Crystal	Space group	System	Theory	Result
(310) Sn3AlMn8Nb3Ta surface	Pm-3m	-	r2SCAN meta-GGA	surface energy 1.66 J/m²
WTi2O7	P21/c	without spin polarization	r²SCAN+rVV10	density 5.99 g/cm³; cohesive energy 6.74 eV/atom
PdBe2Br6	C2/m	scheme: MBD-FI, parts: chains	the tool for HSE06 with many-body dispersion	binding energy of chains in HSE06 without a dispersion term -20 meV/Å
Al2BeLiSb3	P63	-	HSE06 hybrid DFT	computed least direct gap 1.73 eV